Calculations on a Zn atom (bonded to 4 O; 3.97 Å from the defect) at an O vacancy holding one H (charge +1; as H on metal; the missing O was bonded to 1 In and 2 Zn; nearest metals Zn at 1.5 Å, Zn at 1.6 Å, In at 2.5 Å, Ga at 2.9 Å and Zn at 3.4 Å) in a-InGaZnO₄ (low density, 5.53 g/cc) with LAK on r2SCAN geometries (remark: such values missed their lab check; a learned potential made the glass) yield a ⁶⁷Zn quadrupolar coupling constant C_Q of 19.7 MHz.